DFT results

According to r2SCAN+rVV10, a 5-layer stack of BN in Ab Ba Ab Ba Ab stacking (sites lettered from the bottom, anions in capitals) has an out-of-plane distance between the interfacial atomic planes of layers 1 and 2 from the bottom of 3.285 Å, an out-of-plane distance between the interfacial atomic planes of layers 2 and 3 from the bottom of 3.269 Å, an out-of-plane distance between the interfacial atomic planes of layers 3 and 4 from the bottom of 3.269 Å and an out-of-plane distance between the interfacial atomic planes of layers 4 and 5 from the bottom of 3.285 Å.

At the r2SCAN + Landauer transport level, Co substituting for Al at the Σ3 (111)[1-10] symmetric tilt grain boundary in CsCl-type NiAl (1.76 solute atoms per nm²) (remark: this method missed its lab check on pure metals' clean boundaries; what a magnetic solute adds depends strongly on the functional; may not be converged) shows a change in specific resistance relative to the clean grain boundary of 0.209 fΩ m², an area-normalized resistance of 0.908 fΩ m², an average reflection probability R of 49.5 % and a Landauer conductance per unit area of 0.5452 ×10¹⁵ S/m².

At the r2SCAN level, a free-standing (110) nanofilm (thickness 0.67 nm) of molybdenum (Im-3m, cubic) (3-atomic-layer slab, ordered F adsorption on the top side at a coverage of 7.1 × 10¹⁴ atoms/cm²) shows a relaxed interlayer spacing d_1,2 (layers numbered from the top) of 2.206 Å and a relaxed interlayer spacing d_2,3 (layers numbered from the top) of 2.145 Å.

At the HSE06 level, an O vacancy near the interface of amorphous Al2O3 on cubic bixbyite In2O3(001) (within a-Al2O3, 1.9 Å beyond interface 2, first shell of 3 Al) (remark: one site in one model; one charge is only metastable; this method missed its lab check) shows a (+1/0) charge-transition level measured from the valence-band top of bixbyite In2O3 of 3.82 eV, a transition level below conduction band of bixbyite In2O3 (+1/0) of -1.22 eV, an ε(+1/0) − E_VBM, a-Al2O3 of 3.44 eV and an E_CBM(a-Al2O3) − ε(+1/0) of 2.00 eV.